Simulation summary

Compound & System & Theory & Remark & Result \\
\hline
Nb at the Ir/TiN coincidence phase boundary with (111) planes facing each other and Ti-terminated TiN & one solute atom per 1.02 nm², matched at 16:13 surface cells, rotated by 13.9°, TiN strained by 0.8% and 0.8% & r²SCAN & not checked against measurements; an idealized interface, with no sites tried inside the TiN; the conductor would break within itself first & solute segregation energy to the free TiN fracture surface relative to a substitutional site in bulk Ir (negative if bound) 3.58 eV \\
fcc Ir symmetric tilt Σ5 (310)/[001] GB with In solute & one solute atom per 0.94 nm² & r²SCAN & not checked against measurements & segregation energy to the free surface, referenced to a substitutional solute in bulk Ir, most favourable site on either fracture surface (negative favours segregation) -2.69 eV \\